{"compound": "individual F atom on the (110) surface of W", "method": "transition-state theory on RPBE with r²SCAN+rVV10's prefactor", "remark": "the same calculation in r2SCAN+rVV10 missed its lab check on barriers", "site-to-site jump frequency per path along the easiest direction at 25 °C [s⁻¹]": 4.7e+09, "site-to-site jump frequency per path along the easiest direction at 100 °C [s⁻¹]": 1.7e+10, "site-to-site jump frequency per path along the easiest direction at 250 °C [s⁻¹]": 7.3e+10}
{"compound": "lone Co ad-atom directly on GaAs(110), with no layer in between", "method": "transition-state theory on HSE06//r²SCAN+rVV10 with r²SCAN+rVV10's prefactor", "remark": "the same calculation in r2SCAN+rVV10 missed its lab check on barriers; it lies within the top layers, so is no ordinary adatom; assumes that the spin changes freely along the path", "site-to-site jump frequency per path along the easiest direction at 25 °C [s⁻¹]": 8.1e+08, "site-to-site jump frequency per path along the easiest direction at 100 °C [s⁻¹]": 4.3e+09, "site-to-site jump frequency per path along the easiest direction at 250 °C [s⁻¹]": 2.9e+10, "site-to-site jump frequency per path along the easiest direction at 400 °C [s⁻¹]": 8.5e+10}
{"compound": "a single Mo adatom on Cu(111) with Au in a quarter of its top layer", "method": "transition-state theory on r²SCAN+rVV10", "remark": "not checked against measurements; the added element's arrangement is assumed", "site-to-site jump frequency per path along the easiest direction at 25 °C [s⁻¹]": 1.9e+09, "site-to-site jump frequency per path along the easiest direction at 100 °C [s⁻¹]": 7.6e+09, "site-to-site jump frequency per path along the easiest direction at 250 °C [s⁻¹]": 3.6e+10, "site-to-site jump frequency per path along the easiest direction at 400 °C [s⁻¹]": 8.6e+10}
{"compound": "a single Mo adatom on one layer of pseudomorphic Ir on Ru(0001)", "method": "transition-state theory on r²SCAN+rVV10", "remark": "not checked against measurements; the added element's arrangement is assumed", "site-to-site jump frequency per path along the easiest direction at 25 °C [s⁻¹]": 180, "site-to-site jump frequency per path along the easiest direction at 100 °C [s⁻¹]": 21000, "site-to-site jump frequency per path along the easiest direction at 250 °C [s⁻¹]": 5e+06, "site-to-site jump frequency per path along the easiest direction at 400 °C [s⁻¹]": 1e+08}